Calculated properties

| Compound | Symmetry | Case | Method | Remark | Result |
|---|---|---|---|---|---|
| Al2SbAs | P-4m2 | B on Sb's site, an ordered alloy | DD-RSH-CAM | not converged with the cell's size; may be too deep | zero phonon line (electron capture at charge -1) 0.84 eV; relaxation energy (electron capture at charge -1) 0.33 eV; mean phonon energy (electron capture at charge -1) 43 meV; lower bound on the Huang Rhys factor (electron capture at charge -1) 7.6; classical barrier to nonradiative capture (electron capture at charge -1) 0.20 eV; emission peak if radiative (electron capture at charge -1) 0.51 eV |
| CH3NHCH2CH2N(CH3)CH3 on Al-terminated NiAl(100) | - | - | r²SCAN+rVV10//rev-vdW-DF2 | the same calculation in rev-vdW-DF2 missed its lab check | adsorption energy (negative if bound) -2.22 eV; formation energy (against CH4(g), NH3(g) and H2(g)) 3.39 eV |
| wurtzite GaN | P63mc | complex of manganese replacing gallium and scandium replacing gallium, charge -1, spin 5/2, about Cs symmetry, nucleus: Ga with 4 N at 1.91 to 1.97 Å, 3.17 Å from the atom with the most spin | DFT-HSE06 | - | quadrupole coupling eQVzz/h of ⁶⁹Ga -12.9 MHz; field-gradient asymmetry η 0.37; net spin on the atom (in its Voronoi cell) 0.007 electrons; net s spin on the atom (in its PAW sphere) 0.002 electrons; net p spin on the atom (in its PAW sphere) 0.003 electrons; net d spin on the atom (in its PAW sphere) 0.002 electrons |
| the reaction Ir(hfac)(CO)2* → Ir(hfac)(CO)* + CO* on Ir(111) precovered with 6.2 CH3 per nm² | - | 1.61 nm² cell, hfac: hexafluoroacetylacetonate | RPBE//rev-vdW-DF2 | - | energy of the transition state relative to the gas-phase reactant 1.35 eV; energy of the transition state less that on the clean surface, both relative to the gas 1.19 eV |
| incoming N atom adsorbed on Ru(0001) with 2.9 CH2CHCH2 per nm² already on the surface | - | simulation cell of 1.02 nm² in the surface plane | rev-vdW-DF2 | - | shortest bond from adsorbate N to surface Ru 1.92 Å |
| the gas-phase reaction IrH(PF3)4 → IrH(PF3)3 + PF3 | - | - | a collision-limit estimate on CCSD(T)//PBE0-D3(BJ) | not checked against measurements | log10 of an upper bound on the high-pressure rate constant in s⁻¹ (200 °C) 2.4 |
| V_O near an interface of HfO2/SiO2/Si(001) | - | 1.7 Å into amorphous SiO2 from interface 3 (second SiO2/HfO2 interface), site bonded to 2 Si | HISS | one site in one model; a metastable level in HSE06; not converged with the cell's size; the same calculation in HSE06 missed its lab check | transition level above valence band of Si (+2/+1) 1.09 eV |
| gaseous MnBr | - | name: manganese monobromide | G0W0@ωB97X-D3(BJ)//ωB97X-D3(BJ) | not checked against measurements | binding energy of occupied level 1 (counted from the highest, with levels of like energy grouped) 7.9 eV; binding energy of occupied level 2 (counted from the highest, with levels of like energy grouped) 10.2 eV; binding energy of occupied level 3 (counted from the highest, with levels of like energy grouped) 10.2 eV; binding energy of occupied level 4 (counted from the highest, with levels of like energy grouped) 11.4 eV; binding energy of occupied level 5 (counted from the highest, with levels of like energy grouped) 11.5 eV; binding energy of occupied level 6 (counted from the highest, with levels of like energy grouped) 14.3 eV |
| single palladium solute atom on a substitutional site 1.8 Å below the (100) surface of rhodium | - | - | rev-vdW-DF2 | this method missed its lab check on pure metals | substitution energy (Pd taken from solid Pd, Rh returned to solid Rh) 0.36 eV; segregation energy (from the like site 3.7 Å deep, negative if this site is favored) 0.09 eV |
| amorphous In-Ga-Zn oxide (In:Ga:Zn = 4:2:3) | - | O atom (bonded to 2 In and 2 Zn; 3.21 Å from the defect) at an O vacancy holding one H (charge -1; as H on metal; the missing O was bonded to 1 In, 1 Ga and 1 Zn; nearest metals Ga at 1.8 Å, Zn at 2.5 Å, In at 2.6 Å, Zn at 3.0 Å and In at 3.5 Å) | DFT-r2SCAN | not checked against measurements; a learned potential made the glass; it may ionize in a larger cell; metals trap two of the electrons, and in HSE06 such forms are almost never as stable as charge +1; without the cell's charged background, about 0.2 eV higher per unit of positive charge; with the core hole its sign may differ | initial-state O 1s binding-energy shift (relative to its element's mean in the defect-free film) 0.35 eV; initial-state O 1s binding-energy shift (relative to the same atom without the defect) 0.02 eV |
| β-Si3N4(0001) with 6.0 NH2 and 6.0 NH per nm² | - | band of the bend of NH bonded to Hf and Si (one mode per cell) at the reacting site after the step N-H* + N-HfCl3* → (N)2HfCl2* + HCl (earlier: HfCl4 binds at N-H and loses Cl as HCl), 1.5 nm² cell | DFT-PBEsol | not checked against measurements; another conformer than in r2SCAN+rVV10; the product may have lower forms | infrared intensity (per cell, field normal to the surface) 29 km/mol |
| adsorbed CH3N(CH3)CHC(CH2)O on Ni–Si-terminated NiSi(010) (lattice constants ordered b < a < c) | - | - | RPBE//rev-vdW-DF2 | the same calculation in rev-vdW-DF2 missed its lab check | formation energy (against CH4(g), H2O(g), NH3(g) and H2(g)) 5.98 eV |
| interstitial H near the interface of Si3N4 on the polar faces of Al0.25Ga0.75N | - | 2.0 Å inside Al0.25Ga0.75N from interface 2, where its N face (000-1) meets Si3N4, charge +1 geometry bonded to 1 N, charge -1 geometry bonded to 3 Al | DFT-HSE06 | one site in one model; this method missed its lab check | effective correlation energy U (charge 0) -2.66 eV |
| SiC | F-43m | boron on the silicon sublattice at the Si-core Lomer dislocation, Burgers vector 1/2⟨110⟩, line along ⟨110⟩, glide plane (001), core structure: 5/7 ring, one defect per 12.3 Å of line | HSE06 on r²SCAN geometries | the same calculation in r2SCAN missed its lab check in Si; the crystal between the cell's cores is strongly sheared | binding energy to the dislocation (positive if they attract, Fermi level at mid-gap, charge +1 at the core and -1 in the bulk) 1.30 eV; binding energy to the dislocation (positive if they attract, charge +1) 3.32 eV; binding energy to the dislocation (positive if they attract, charge 0) 1.90 eV; binding energy to the dislocation (positive if they attract, charge -1) 1.11 eV |
| TiCl4/SiH4 thermal ALD of Ti5Si3 (TiCl4 dosed first) on Si/Ti-terminated Ti5Si3(0001) | - | doses: 10 Pa for 2 s then 100 Pa for 10 s, with 5 s purges | a mean-field microkinetic model on optB88-vdW//rev-vdW-DF2 (worse than guessing on published processes) | this model missed its lab check; some by-products' volatility is assumed; no growth of Ti5Si3; that may be false, as this functional puts deposition too far uphill | net Si growth per cycle (200 °C) 0.063 atoms/nm²; net Ti growth per cycle (200 °C) 0.062 atoms/nm² |
| amorphous ternary oxide containing indium and gallium in a mole ratio of 1 to 1 | - | O atom (bonded to 3 In and 1 Ga at 1.87 to 2.60 Å), pristine structure from quench run 8 | LAK on r²SCAN geometries | such values missed their lab check; a learned potential made the glass | quadrupole coupling C_Q of ¹⁷O 3.31 MHz |
| the reaction SiHCl3* → SiHCl2* + Cl* on Si-terminated NbSi2(10-12) precovered with 11.7 F per nm² | - | 1.53 nm² cell | harmonic transition-state theory on optB88-vdW//rev-vdW-DF2 | the same calculation in rev-vdW-DF2 missed its lab check on clean surfaces' barriers; the surface itself rearranges; the layer rearranges into a lower form than its reference; the layer has a lower arrangement that the search missed; the barrier may be too high, as the path starts above the reactants' lowest state; counts from the reactant's rearranged layer; the top may be too high, as its layer is in a higher form than the reactant's; may include a further rebuilding of the surface | log10 of the forward rate constant in s⁻¹ (200 °C) -4.4; log10 of the forward rate constant in s⁻¹ (300 °C) -1.5; log10 of the forward rate constant in s⁻¹ (400 °C) 0.5 |
| SiH3SiH2SiH2–H bond-breaking step Si3H8* → SiH3SiH2SiH2* + H* on Si-terminated CoSi2(111) with 1.3 iPr-amd nm⁻² preadsorbed | - | 1.49 nm² cell, iPr-amd: N,N'-diisopropylacetamidinate | r²SCAN+rVV10//rev-vdW-DF2 | the same calculation in rev-vdW-DF2 missed its lab check on clean surfaces' barriers | activation barrier from the adsorbed reactant 0.37 eV; reverse activation barrier from the separately adsorbed products 1.74 eV; energy of the transition state relative to the gas-phase reactant -0.02 eV |
| C96H54 model of a-C:H at 36 at% H | - | reaction C=C + NH3 → C(NH2)-CH of one molecule with one C=C bond, at one 1.35 Å bond picked for a low transition state and for a low product, with the attacked C bonded to 1 H and 2 C, and the double bond's other C to 1 H and 2 C at angles of 118° and 126° to the bond | r²SCAN+rVV10 | this method missed its lab check on reaction energies; the glass is a bond-switching model | reaction energy (from the free gas and the empty glass, negative if favourable) -1.06 eV |
| amorphous multicomponent oxide with In, Ga and Zn cations in a mole ratio of 2:1:3 | - | O atom (bonded to 2 In and 2 Zn; 3.43 Å from the defect) at interstitial H (charge -1; as a hydroxyl; nearest metals Zn at 2.5 Å, Zn at 2.6 Å, Zn at 2.6 Å, Ga at 2.7 Å and In at 2.7 Å) | HSE06 on r²SCAN geometries | such values missed their lab check; a learned potential made the glass; it may ionize in a larger cell; metals trap two of the electrons, and in HSE06 such forms are almost never as stable as charge +1; the sign means little, as η is near 1 | quadrupole coupling C_Q of ¹⁷O -2.42 MHz |
| rhombohedral LaAlO3 | R-3c | Mn on Al's site, net spin 3 μB at charge +1 and 4 μB at charge 0 | r²SCAN + one-dimensional multiphonon theory with HSE06 coupling | a lower electronic state was found; from an extrapolated curve; other routes probably dominate; such values missed their lab check badly, and real capture can be far faster | direct multiphonon capture cross-section at 300 K (electron capture at charge +1) 1.1e-17 cm² |
| periclase (MgO) | - | complex of boron replacing magnesium and scandium replacing magnesium, charge +1, Cs symmetry, local vibrational mode: the 3rd highest of 3 | DFT-r2SCAN | its lab check passed, but had no case like this | isotope shift of the harmonic wavenumber (¹⁰B in place of ¹¹B at the defect's B) 21.3 cm-1; isotope shift of the harmonic wavenumber (¹⁸O in place of ¹⁶O at an O 1.55 Å from the defect's B) -4.1 cm-1 |
| reaction Hf(N(CH3)2)CpN* → HfCpN* + N(CH3)2* on Hf/N-terminated HfN(100) | - | - | harmonic transition-state theory on optB88-vdW//rev-vdW-DF2 | the same calculation in rev-vdW-DF2 missed its lab check on barriers | log10 of the forward rate constant in s⁻¹ (200 °C) -1.1; log10 of the forward rate constant in s⁻¹ (300 °C) 1.4; log10 of the forward rate constant in s⁻¹ (400 °C) 3.1; log10 of the backward rate constant in s⁻¹ (300 °C, per site at unit coverages) 6.9 |
| reaction AlI3* → AlI2* + I* on Al-terminated θ-CuAl2(001) precovered with 3.8 (Cp) per nm² | - | simulation cell of 1.83 nm² in the surface plane | harmonic transition-state theory on rev-vdW-DF2 | this method missed its lab check on clean surfaces' barriers; the search may have missed a lower arrangement of the layer; no saddle, and the path may rise further; may be too fast, as any rise to the separated fragments isn't counted | log10 of the reaction probability per collision from the gas (300 °C, if the layer doesn't block it) -8.5 |